BEEF-vdW gives Ni<sub>Si</sub> (site 2 of 2) in YSi<sub>3</sub> (yttrium silicide) in I4/mmm, #139 (1 in 24) a mean density of states in a window of roughly ±0.4 eV centred on E<sub>F</sub> of 0.366 states/eV per atom.
TM gives CmCdO<sub>2</sub> in P4/mmm, #123 (remark: doubtful) a mean density of states in a window of roughly ±0.4 eV centred on E<sub>F</sub> of 0.531 states/eV per atom and a spin polarisation near the Fermi level of -50.02 %.
r2SCAN+D3(BJ) predicts that a 2D sheet of TaNi<sub>2</sub>Te<sub>3</sub> (tantalum nickel telluride) in P2<sub>1</sub>/m, #11 (2 layers) has a work function Φ of 4.6 eV.
DFT-LDA predicts that a neutral Li interstitial in SnGe5 in P63mc (48-atom cell) has a calculated highest occupied to lowest unoccupied eigenvalue gap of 0.000 eV.
DFT-LDA predicts that Mg2VBr6 in C2/m has a calculated bandgap of 1.0 eV.
r2SCAN+SOC predicts that Cu<sub>Mg</sub> (next to 9 In and 3 Mg) in intermetallic Mg<sub>4</sub>In<sub>3</sub> in P6<sub>3</sub>/m, #176 (1 in 16) has a mean density of states in a window of roughly ±0.4 eV centred on E<sub>F</sub> of 0.367 states/eV per atom.
r2SCAN meta-GGA gives Zr<sub>2</sub>GaSb<sub>3</sub> (zirconium gallium antimonide) in P-4m2, #115 a mean density of states in a window of roughly ±0.4 eV centred on E<sub>F</sub> of 0.343 states/eV per atom.
r2SCAN meta-GGA gives Ag<sub>Pd</sub> in intermetallic BaPd<sub>2</sub>Al<sub>3</sub> in Cmcm, #63 (1 in 8) a lattice parameter along the a axis of 10.93 angstrom, a unit-cell edge length b of 8.131 angstrom, a c of 5.513 angstrom, a mean dopant-site bond length (CN = 8) of 2.689 angstrom and a relative change in volume per atom of 0.975 %.
PET-OMAD-S (machine-learned potential) predicts that a neutral vanadium-on-Mo antisite defect in intermetallic V<sub>2</sub>MoAu in P4/mmm, #123 (32-atom cell, from the pure elements) has a formation enthalpy of 0.0 eV.
r2SCAN meta-GGA predicts that V<sub>F</sub><sup>0</sup> in NaAgF<sub>6</sub> (sodium silver fluoride) in R-3, #148 (32-atom cell) has a cell spin magnetic moment of 1 μ_B and a highest spin magnetic moment among all atomic sites of 0.451 μ_B.
DFT (PBEsol) gives Li<sub>2</sub>LaBiSe<sub>4</sub> (lithium lanthanum bismuth selenide) in P2/m, #10 a lattice parameter along the a axis of 6.865 angstrom, a unit-cell edge length b of 4.171 angstrom and a c of 7.195 angstrom.
HISS gives V<sub>Mo</sub><sup>0</sup> in intermetallic Be<sub>12</sub>Mo in I4/mmm, #139 (52-atom cell) a mean density of states in a window of roughly ±0.4 eV centred on E<sub>F</sub> of 0.128 states/eV per atom.
r2SCAN meta-GGA predicts that the (110) surface of MgRhSb in F-43m (8.7 Å film) has a calculated bandgap of 0.0 eV.
MGGAC predicts that Si<sub>N</sub> (site 3 of 8) in InAlN<sub>2</sub> (indium aluminum nitride) in Pm, #6 (1 in 16) has a cell spin magnetic moment of 1.002 μ_B and a highest spin magnetic moment among all atomic sites of 0.208 μ_B.
DFT-LDA predicts that Se<sub>i</sub><sup>0</sup> in Cr<sub>2</sub>GaSe<sub>4</sub> (chromium gallium selenide) in Fd-3m, #227 (28-atom cell, from the pure elements) (remark: doubtful: it includes the strain energy of another functional's geometry) has a formation enthalpy of 1.8 eV.
DFT (PBEsol) predicts that Ge<sub>Co</sub><sup>0</sup> in Hf<sub>3</sub>Co<sub>4</sub>Ge<sub>2</sub>Si<sub>2</sub> in Immm, #71 (33-atom cell) has a mean density of states in a window of roughly ±0.4 eV centred on E<sub>F</sub> of 0.520 states/eV per atom.
SevenNet-l3i5 (machine-learned potential) predicts that CsRbO (cesium rubidium oxide) in R3m, #160 has a Voigt–Reuss–Hill shear modulus of 2.35 GPa, an isotropic Young's modulus in the Voigt–Reuss–Hill (VRH) scheme of 6.14 GPa, a c<sub>11</sub> of 19.67 GPa, a c<sub>12</sub> of 7.59 GPa, a c<sub>13</sub> of 1.14 GPa and a c<sub>33</sub> of 4.01 GPa.
PET-OMat-S (machine-learned potential) predicts that a ScTlGeCl<sub>6</sub>(11-20) slab in P312, #149 (6.7 Å film) has a surface energy per unit area of 0.1 J/m2.
mBEEF gives Pb substituting for Mo in β-MoB2 in R-3m (1 in 8) a mean density of states in a window of roughly ±0.4 eV centred on E<sub>F</sub> of 0.281 states/eV per atom.
DFT (PBEsol) gives a bcc V(001) slab (7.4 Å film) a work function Φ of 3.8 eV. In experiments on V (bcc, Im-3m), the work function is 4.09 eV (thermal work function).
DFT (PBEsol) predicts that HfV6Ge6 in P6/mmm has a formation enthalpy of -0.5 eV/atom.
r2SCAN+SOC predicts that an intermetallic BaPd<sub>2</sub>Ga(10-10) slab in P6<sub>3</sub>/mmc, #194 (7.6 Å film) has a work function Φ of 3.0 eV.
PET-MAD-S 1.6 (machine-learned potential) predicts that an intermetallic CaMg<sub>2</sub>Zn<sub>9</sub>(100) slab in C2/m, #12 (4.2 Å film) has a surface energy per unit area of 1.1 J/m2.
rVV10 predicts that a 2D sheet of AgCoCl<sub>3</sub> (silver cobalt chloride) in Cmc2<sub>1</sub>, #36 (1 layer) (remark: not the ground state) has an IP of 6.3 eV.
DFT (PBEsol) predicts that the (11-20) surface of Hg2Zn3Se3Te2 in R3m (8.5 Å film) has an electron affinity χ of 4.2 eV.
HISS predicts that a (0001)-oriented surface of SnTe<sub>2</sub> (tin telluride) in P-3m1, #164 (11.4 Å film) has a work function Φ of 5.2 eV.
r2SCAN meta-GGA gives NaPoSe2 in I41/amd a lattice parameter along the a axis of 6.035 angstrom, a c of 11.90 angstrom, a density of 5.973 g cm⁻³, a nearest-neighbor distance averaged over all atoms of 2.903 angstrom and a shortest interatomic contact of 2.864 angstrom.
HSE06 hybrid DFT gives intermetallic In<sub>4</sub>Bi in C2/m, #12 a calculated bandgap of 0.0 eV.
DFT-LDA predicts that an intermetallic Ni<sub>4</sub>AgAl<sub>5</sub>(110) slab in P4/mmm, #123 (8.1 Å film) has a work function Φ of 4.9 eV.
r2SCAN meta-GGA predicts that an intermetallic Nb<sub>5</sub>In(110) slab in P4/mmm, #123 (9.6 Å film) has a calculated bandgap of 0.0 eV.
MACE-MPA-0 (machine-learned potential) gives V<sub>Sb</sub><sup>0</sup> (site 1 of 5) in Ga<sub>7</sub>As<sub>2</sub>Sb<sub>5</sub> in Cm, #8 (42-atom cell, from the pure elements) (remark: doubtful: a label or description may not fit the structure that was computed) a formation enthalpy of 2.0 eV.
mBEEF predicts that Y2MnPt3Si4 in P-4m2 has a mean density of states in a window of roughly ±0.4 eV centred on E<sub>F</sub> of 0.491 states/eV per atom.